At the DFT (r2SCAN) level, a 2H delafossite CuAlO2(10-10) slab (9.9 Å film) shows an ionization energy of 4.82 eV.